ZrAgZnIn (P4mm) | DFT-r2SCAN | formation energy -0.2 eV/atom